Calculated properties

When S_Si at the a-Ti$_{0.50}$Si$_{0.50}$/Si interface (wide sample 1, layer 1, site 1, nearest neighbors: 2 Ti, 3 Si) is calculated with a tunnelling model on r2SCAN (VASP, unrelaxed), the common logarithm of the specific contact resistance ρ$_c$ in Ω·cm² is -9.39.
When indium incorporated interstitially in an amorphous Ti$_{0.50}$Si$_{0.50}$ film contacting Si (site 2 of sample 4, with 1 titanium and 6 silicon neighbors) is calculated with r2SCAN (VASP, relaxed, spin orbit: False), the impurity segregation energy from the bulk is -0.794 eV, the ΔΦ$_{Bn}$ is 0.155 eV and the added volume ΔV from the dopant is 26.7 Å³.
We ran PET-MAD (a learned potential, unrelaxed) on the arsenic dopant replacing silicon at film site 7, next to 6 Ti and 2 Si atoms, in sample 1 of an amorphous Ti$_{0.50}$Si$_{0.50}$ contact to silicon and found that its impurity segregation energy from the bulk is 0.176 eV.
When oxygen adsorbed on a single atomic layer of nickel over copper on zinc (0001) subjected to -4% strain is calculated with PET-MAD (a learned potential), the adsorption energy E$_{ads}$ of O at 1/4 monolayer is -3.68 eV, the differential E$_{ad}$ of O (θ from 1/4 to 1/2 ML) is -2.56 eV, the differential O adsorption energy from 1/2 to 1 ML is -0.801 eV and the perpendicular O–substrate stretch at θ = 1/4 ML is 551 cm⁻¹.
When a-Co$_{0.50}$Si$_{0.50}$/Si (contact sample 3, dopant: P_Si, plane 3, site 1, NN: 4 Si) is calculated with a tunnelling model on r2SCAN (VASP, relaxed), the common logarithm of the specific contact resistance ρ$_c$ in Ω·cm² is -9.46.
When the O$_2$/Pt(111) system at 1/2 ML O precoverage is calculated with BEEF-vdW (VASP), the energy barrier for O$_2$ dissociation is 1.3 eV, the reaction energy for dissociative O$_2$ adsorption is 0.509 eV and the work function before O$_2$ adsorption is 6.32 eV.
When a Σ11(113) rhodium grain boundary with boron segregated to interstices 1 and 2 is calculated with LDA (SIESTA, unrelaxed, basis: double-ζ polarised, transmission mesh ang: 130), the specific grain boundary resistance is 0.4476 fΩ m².
When a Σ5(310) grain boundary in Mo with C in hole 3 and O for its roomy atom and O for its tight atom is calculated with PET-MAD (a learned potential), the GB segregation energy E$_{seg}$ per defect is -1.50 eV and the volume expansion per unit boundary area is 1.96 angstrom.
We ran OrbMol (a learned potential, on PBE0 structures) on the reaction in which CCl(SH) inserts into the bond between H$_3$Si and SiH$_3$ and found that its ΔE‡ for insertion is 10.70 kJ mol⁻¹, its reaction energy ΔE is -280.55 kJ mol⁻¹ and its E$_T$ − E$_S$ of the attacking species is 101.99 kJ mol⁻¹.
When sulfur moving along the O–Si(IV)–CH$_2$ path in the amorphous SiO$_2$ network (CH$_2$ replacing oxygen, model E, around 100, 136° and 129° Si–O–Si angles) is calculated with PET-MAD (a learned potential), the energy of formation relative to the atom in the silicon crystal is 2.03 eV and the migration barrier height ΔE$_m$ is 0.981 eV.
We ran LDA (SIESTA, on a learned potential's structure, single-ζ) on a Σ = 5 (310) boundary in tungsten containing boron in interstitial void 1 and found that its specific grain boundary resistance is 1.937 fΩ m².
We ran the mean of r2SCAN and BEEF-vdW on O on Hf(0001) under +2.4% strain and found that its adsorption energy E$_{ads}$ of O at 1/4 monolayer is -6.30 eV, its differential E$_{ad}$ of O (θ from 1/4 to 1/2 ML) is -6.14 eV, its differential O adsorption energy from 1/2 to 1 ML is -5.41 eV, its Φ(1/4 ML) − Φ(clean) is -0.29 eV, its perpendicular O–substrate stretch at θ = 1/4 ML is 426 cm⁻¹ and its E(swapped) − E(unswapped) for the top two layers under oxygen is 0.00 eV per atom.
When O on Cr(110) under +3% strain is calculated with PET-MAD (a learned potential), the adsorption energy E$_{ads}$ of O at 1/4 monolayer is -5.63 eV, the differential E$_{ad}$ of O (θ from 1/4 to 1/2 ML) is -4.88 eV, the differential O adsorption energy from 1/2 to 1 ML is -4.16 eV and the perpendicular O–substrate stretch at θ = 1/4 ML is 507 cm⁻¹.
We ran PET-MAD (a learned potential, grain ang: 20, relaxed ang: 14) on a Σ17(410) grain boundary in Cu with S for its tight atom and found that its GB segregation energy E$_{seg}$ per defect is -0.752 eV, its grain boundary energy is 0.504 J/m^2 and its volume expansion per unit boundary area is 0.765 angstrom.
We ran r2SCAN (our DFT code, on a learned potential's structure) on Cu Σ11(113) GB + V_Cu (tight site, 2× cell) and found that its specific grain boundary resistance is 0.2151 fΩ m².
We ran r2SCAN (VASP, free layers: 2, k points: 12, layers: 4, spin orbit: False) on oxygen on Ta(110) and found that its adsorption energy E$_{ads}$ of O at 1/4 monolayer is -5.28 eV and its Φ(1/4 ML) − Φ(clean) is -0.47 eV.
When O hopping along CH2(for O)-Ge(for Si⁴⁺)-CH2(for O) in amorphous SiO2, model B (around 1: Si-O-Si 117° and 130°) at -2.1% strain is calculated with PET-MAD (a learned potential), the energy difference for the hop (final minus initial) is 0.207 eV and the migration barrier height ΔE$_m$ is 4.19 eV.
When oxygen on a monolayer of Ti on Hf(0001) is calculated with PET-MAD (a learned potential), the adsorption energy E$_{ads}$ of O at 1/4 monolayer is -7.45 eV, the differential E$_{ad}$ of O (θ from 1/4 to 1/2 ML) is -7.25 eV, the differential O adsorption energy from 1/2 to 1 ML is -6.39 eV and the perpendicular O–substrate stretch at θ = 1/4 ML is 468 cm⁻¹.
When a Σ11(113) grain boundary in Rh with H in hole 1 and H in hole 2 is calculated with LDA (CP2K, on a learned potential's structure, transmission mesh ang: 180), the specific grain boundary resistance is 0.3394 fΩ m².
When an atom of germanium moving along Si(III)–O–Si(IV) over the 158° Si–O–Si bridge (no. 28) at the interface between (110)-oriented silicon and SiO$_2$ (model D) is calculated with PET-MAD (a learned potential), the energy of formation relative to the atom in the silicon crystal is 4.18 eV and the energy difference for the hop (final minus initial) is -0.0453 eV.
When a Σ3(111) GB in Ir with S segregated to the large-volume substitutional site is calculated with LDA (SIESTA, on a learned potential's structure, single-ζ), the specific grain boundary resistance is 0.641 fΩ m².
When substitutional In on Si site 3 (1 Mo and 4 Si neighbors) in layer 2 of the a-Mo$_{0.33}$Si$_{0.67}$/Si interface (sample 1) is calculated with HSE06+SOC, the impurity segregation energy from the bulk is -2.03 eV and the ΔΦ$_{Bn}$ is 0.152 eV.
We ran r2SCAN (our DFT code, relaxing) on a Σ11(113) GB in Co with interstitial H at site 1 and found that its GB segregation energy E$_{seg}$ per defect is -0.108 eV, its grain boundary energy is 0.386 J/m^2, its volume expansion per unit boundary area is 0.161 angstrom and its specific grain boundary resistance is 0.4935 fΩ m².
When a Σ3(112) grain boundary in Mo with C in hole 1, in a 2-fold cell is calculated with r2SCAN (our DFT code, on a learned potential's structure), the specific grain boundary resistance is 0.8204 fΩ m².